Simulation summary

| Crystal | Case | Theory | Remark | Zirconium 3d5/2 core-electron binding energy shift (ΔCEBE) from the same level in the substrate [eV] |
|---|---|---|---|---|
| clean (001) face of ZrO$_{2}$ in the monoclinic phase | surface Zr atom (bonded to 6 O, and to O of the adsorbate; 1.1 Å below the adsorbate-free surface's top heavy atom) beside reacted acetylacetone (enol) (split into C5H7O2 (on Zr) and H (on O)), adsorbed at a surface density of 0.93 × 10¹⁴ per cm² | HSE06 ΔSCF on r2SCAN+rVV10 geometries | its lab check passed, but had no case like this; the surface is metastable, as it has a lower form; other products may be lower; less sure for a transition metal in a compound | -0.06 |